NiAl₂ (001) surface (#71), 16.0 Å film
functional: LDA
density of states within about 0.2 eV of the Fermi energy: 0.440 states/eV per atom

NbSbF (112̄0) surface (#160), 7.6 Å film
functional: PBE
density of states within about 0.2 eV of the Fermi energy: 0.619 states/eV per atom

TiAl (P-6m2), (11-20) surface, 8.5 Å film
functional: PBEsol
density of states within about 0.2 eV of the Fermi energy: 0.906 states/eV per atom

nickel disilicide (110) surface (#225), 5.8 Å film
functional: PBE
density of states within about 0.2 eV of the Fermi energy: 0.442 states/eV per atom

WMo (001) surface (#74), 13.3 Å film
functional: LDA
density of states within about 0.2 eV of the Fermi energy: 0.695 states/eV per atom

MoOs (112̄0) surface (#187), 6.9 Å film
functional: PBEsol
density of states within about 0.2 eV of the Fermi energy: 1.007 states/eV per atom

TaWO4 (Cmmm), (010) surface, 14.2 Å film
functional: PBE
remark: doubtful
density of states within about 0.2 eV of the Fermi energy: 0.446 states/eV per atom

NiAgCu₂ (010) surface (#11), 7.9 Å film
functional: PBEsol
remark: doubtful
density of states within about 0.2 eV of the Fermi energy: 0.537 states/eV per atom

tantalum nitride, thin (101̄0)-oriented layer, about 7 Å thick, with V for the outermost Ta
functional: revPBE
density of states within about 0.2 eV of the Fermi energy: 0.562 states/eV per atom

V₂B₃ (001) surface (#63), 8.9 Å film
functional: r2SCAN
density of states within about 0.2 eV of the Fermi energy: 0.415 states/eV per atom

HfTiN2 (Pmmn), (010) surface, 4.4 Å film
functional: PBE
density of states within about 0.2 eV of the Fermi energy: 0.450 states/eV per atom

YCuAs₂ (100) surface (#129), 7.7 Å film
functional: PBE
density of states within about 0.2 eV of the Fermi energy: 0.320 states/eV per atom